First-principles data

breakdown of CHCCHCC already adsorbed on iridium (100) into CHCCHC* and adsorbed C was studied in harmonic transition-state theory on optB88-vdW//rev-vdW-DF2 (remark: the same calculation in rev-vdW-DF2 missed its lab check on barriers), where its log10 of the forward rate coefficient in s⁻¹ at 200 °C equals 0.1, its log10 of the forward rate coefficient in s⁻¹ at 300 °C equals 2.4, its log10 of the forward rate coefficient in s⁻¹ at 400 °C equals 4.1 and its common logarithm of the rate constant of the back reaction in s⁻¹ per site, at 300 °C and unit coverages equals -3.1. Within harmonic transition-state theory on rev-vdW-DF2, the reaction Ru(PF3)4* → Ru(PF3)3* + PF3* on Al/Ru-terminated RuAl(110) (remark: this method missed its lab check on barriers) is found to have a log10 of the forward rate coefficient in s⁻¹ at 200 °C of 8.0, a log10 of the forward rate coefficient in s⁻¹ at 300 °C of 8.8, a log10 of the forward rate coefficient in s⁻¹ at 400 °C of 9.5 and a common logarithm of the rate constant of the back reaction in s⁻¹ per site, at 300 °C and unit coverages of 0.2. Within harmonic transition-state theory on optB88-vdW//rev-vdW-DF2, the reaction Mo(CH2CHCH2)Cp(CO)2* → Mo(CH2CHCH2)Cp(CO)* + CO* on Mo(110) precovered with 11.4 O per nm² (1.75 nm² cell) (remark: the same calculation in rev-vdW-DF2 missed its lab check on clean surfaces' barriers; the layer rearranges into a higher form than its reference, and a lower one may exist; the layer has a lower arrangement that the search missed; only an estimate, as no saddle converged; may be too fast, as any rise to the separated fragments isn't counted) is found to have a log10 of the forward rate coefficient in s⁻¹ at 200 °C of -1.2, a log10 of the forward rate coefficient in s⁻¹ at 300 °C of 1.1 and a log10 of the forward rate coefficient in s⁻¹ at 400 °C of 2.6. the dissociation of adsorbed SiICH3 into adsorbed CH3 and SiI on Si-terminated ZrSi2(021) (lattice parameters c < a < b) was studied in harmonic transition-state theory on RPBE//rev-vdW-DF2, where its log10 of the forward rate coefficient in s⁻¹ at 200 °C equals -1.9, its log10 of the forward rate coefficient in s⁻¹ at 300 °C equals 0.6, its log10 of the forward rate coefficient in s⁻¹ at 400 °C equals 2.3 and its common logarithm of the rate constant of the back reaction in s⁻¹ per site, at 300 °C and unit coverages equals -4.1.